DFT results

AsAu₂Cs₃KP (Pm) ((001) plane strained biaxially by -2%) was studied in r2SCAN, where its minimum optical phonon frequency ω_min at the Γ point (imaginary modes negative) equals 37.44 cm-1.

Ba2PtSe (P4/mmm) was studied in PBEsol (remark: doubtful), where its ⟨ε∞⟩ equals 8.466 and its n∞ (orientational average) equals 2.910.

RbYSnBr6 (P312) was studied in MACE-MPA-0 (machine-learned potential), where its minimum optical phonon frequency ω_min at the Γ point (imaginary modes negative) equals 21.56 cm-1.

ScIr2Al3 (P6/mmm) was studied in LAK, where its computed bandgap energy equals 0.00 eV.

C₂NTi₃ (I4/mmm) was studied in PBEsol, where its incompressibility equals 281 GPa.

Al₂Ca₂Cd₃Ga₂Zn (C2) was studied in r2SCAN, where its E_form equals -0.31 eV atom⁻¹.

Within PBEsol, Al₂BGaN₄ (I4̄2m) (at 6 GPa) (remark: without LO-TO splitting) is found to have a highest optical phonon frequency at Γ of 841 cm-1.

Ru7Pt (P-6m2) was studied in BLYP, where its N(E) within ~0.2 eV of EF equals 0.878 states/eV per atom.